We ran HSE06 + SOC on the InP0.0625Sb0.9375/Cd0.5625Mg0.4375Te interface, coherently strained to (110)-oriented MgTe and found that its hole barrier from InP0.0625Sb0.9375 into Cd0.5625Mg0.4375Te is 1.04 eV, its computed energy gap of InP0.0625Sb0.9375 is 0.0630 eV and its computed energy gap of Cd0.5625Mg0.4375Te is 1.97 eV.